Calculated properties

At the harmonic transition-state theory on optB88-vdW//rev-vdW-DF2 level, the surface reaction SiH(CH3)3_ads → Si(CH3)3_ads + H_ads on Ru(0001) with 11.8 × 10¹⁴ cm⁻² of preadsorbed Si (simulation cell of 1.02 nm² in the surface plane) (remark: the same calculation in rev-vdW-DF2 missed its lab check on clean surfaces' barriers; the surface itself rearranges; the layer rearranges into a lower form than its reference; counts from the reactant's rearranged layer; may be too fast, as any rise to the separated fragments isn't counted) shows a log10(kf/s⁻¹) at 200 °C of 8.6, a log10(kf/s⁻¹) at 300 °C of 9.2 and a log10(kf/s⁻¹) at 400 °C of 9.5.
At the harmonic transition-state theory on r2SCAN+rVV10//rev-vdW-DF2 level, the decomposition of adsorbed SiOC(CH3)(CHC(CH3)(O)) to adsorbed acetylacetonate and adsorbed atomic silicon on the (321) surface of molybdenum (acac: acetylacetonate) (remark: the same calculation in rev-vdW-DF2 missed its lab check on barriers) shows a log10(kf/s⁻¹) at 200 °C of 12.1, a log10(kf/s⁻¹) at 300 °C of 12.2, a log10(kf/s⁻¹) at 400 °C of 12.2 and a log10 of the reverse rate coefficient in s⁻¹ per surface site at 300 °C, for unit coverages of the reacting species of 5.6.